DFT results

Calculations on the magnesium interstitial in argutite (GeO$_{2}$) with HSE06 hybrid DFT (remark: a further charge may be stable; a lower state may be missing; this method missed its lab check) yield a most positive stable charge of 2 e and a lowest thermodynamically stable charge state of 0.00 e.
With DD-RSH-CAM, we obtain for the aluminum interstitial in greenockite (CdS) (remark: a further charge may be stable; a lower state may be missing; the guest may have taken a host atom's site; this method missed its lab check) a most positive stable charge of 3 e.
With dielectric-dependent range-separated hybrid r²SCAN, we obtain for the in-layer Fe interstitial defect in free-standing ML 2H-WS$_{2}$ (remark: a further charge may be stable) a stable charge state, max. of 1 e and a minimum stable charge state of -1 e.
Calculations on cobalt on the scandium site in ScAl$_{7}$N$_{8}$ (Cm, monoclinic) (ordered alloy) with r²SCAN with HSE06 band edges (remark: a further charge may be stable; this method missed its lab check) yield a most positive stable charge of 2 e and a lowest thermodynamically stable charge state of -1 e.
Calculations on the carbon interstitial in rhombohedral GeTe with HSE06 hybrid DFT (remark: a lower state may be missing; this method missed its lab check) yield a most positive stable charge of 0.00 e and a lowest thermodynamically stable charge state of -2 e.
Calculations on tin on the antimony site in zinc-blende InSb (F$\bar{4}$3m, cubic) with DD-RSH-CAM (remark: this method missed its lab check) yield a most positive stable charge of 0.00 e and a lowest thermodynamically stable charge state of -1 e.
With r²SCAN with HSE06 band edges, we obtain for Rh on Ge's site in zinc-blende GeSi (F-43m) a most positive stable charge of 1 e and a lowest thermodynamically stable charge state of -1 e.
Calculations on Mo on Si's site in HfSiO4 (I41/amd) with DD-RSH-CAM (remark: a further charge may be stable) yield a most positive stable charge of 2 e.
Calculations on sodium on the hafnium site in HfZrO$_{4}$ (P$\bar{1}$, triclinic) (ordered alloy) with DD-RSH-CAM yield a most positive stable charge of 1 e and a lowest thermodynamically stable charge state of -3 e.
With r²SCAN with HSE06 band edges, we obtain for rhodium on the silicon site in sinoite (Si$_{2}$ON$_{2}$) a most positive stable charge of 1 e and a lowest thermodynamically stable charge state of -4 e.
Calculations on magnesium on the silicon site in beta-Si$_{3}$N$_{4}$ (P6$_{3}$/m, hexagonal) with r²SCAN with HSE06 band edges (remark: a further charge may be stable) yield a most positive stable charge of 0.00 e and a lowest thermodynamically stable charge state of -2 e.
Calculations on the manganese interstitial in rock-salt MgO with r²SCAN with HSE06 band edges (remark: a lower state may be missing; the guest may have taken a host atom's site; a further charge may be stable) yield a most positive stable charge of 4 e.
With DD-RSH-CAM, we obtain for the boron interstitial in alpha-quartz SiO$_{2}$ (P3$_{2}$21, trigonal) (remark: a lower state may be missing; a further charge may be stable; this method missed its lab check) a most positive stable charge of 3 e and a lowest thermodynamically stable charge state of -2 e.
Calculations on zinc on the germanium site in GeSi$_{3}$ (P$\bar{4}$m2, tetragonal) (ordered alloy) with r²SCAN with HSE06 band edges (remark: a further charge may be stable; this method missed its lab check) yield a most positive stable charge of 0.00 e and a lowest thermodynamically stable charge state of -2 e.
Calculations on Er on Al's site in α-Al2O3 (R-3c) with HSE06 hybrid DFT yield a most positive stable charge of 1 e and a lowest thermodynamically stable charge state of 0.00 e.
With r²SCAN+rVV10 with HSE06 band edges, we obtain for antimony on the tungsten site in 2H-WSe$_{2}$ (P6$_{3}$/mmc, hexagonal) (remark: this method missed its lab check) a most positive stable charge of 0.00 e.
With DD-RSH-CAM, we obtain for niobium on the indium site in zinc-blende InAs (F$\bar{4}$3m, cubic) (remark: a charge may not be stable; this method missed its lab check) a most positive stable charge of 2 e.
Calculations on Ti on Mo's site beside a vacancy of Te in free-standing monolayer 2H-MoTe2 with HSE06 hybrid DFT (remark: a charge is only barely stable) yield a stable charge state, max. of 1 e and a minimum stable charge state of -2 e.
With HSE06 hybrid DFT, we obtain for hafnium on the bismuth site in BiSbTe$_{3}$ (P2/m, monoclinic) (ordered alloy) (remark: a further charge may be stable; this method missed its lab check) a most positive stable charge of 1 e and a lowest thermodynamically stable charge state of 0.00 e.
With r²SCAN with HSE06 band edges, we obtain for the fluorine interstitial in B$_{4}$C (Cm, monoclinic) (remark: a lower state may be missing) a most positive stable charge of 1 e and a lowest thermodynamically stable charge state of -1 e.
With r²SCAN with HSE06 band edges, we obtain for arsenic on the oxygen site in HfO$_{2}$ (Pca2$_{1}$, orthorhombic) (Wyckoff 4a site, coordinated by 3 Hf and 1 O, mean neighbour distance 2.21 Å) (remark: a further charge may be stable; this method missed its lab check) a most positive stable charge of 5 e and a lowest thermodynamically stable charge state of -1 e.
With DD-RSH-CAM, we obtain for fluorine on the nitrogen site in wurtzite GaN (remark: a further charge may be stable) a most positive stable charge of 2 e and a lowest thermodynamically stable charge state of 0.00 e.
With DD-RSH-CAM, we obtain for nickel on the indium site in In$_{3}$AlAs$_{4}$ (P$\bar{4}$3m, cubic) (ordered alloy) (remark: a further charge may be stable; this method missed its lab check) a most positive stable charge of 0.00 e and a lowest thermodynamically stable charge state of -1 e.
Calculations on interstitial As in Ge4Se3S (P-1) (an ordered alloy) with HSE06 hybrid DFT (remark: a lower state may be missing; a charge may not be stable; a further charge may be stable; this method missed its lab check) yield a most positive stable charge of 3 e.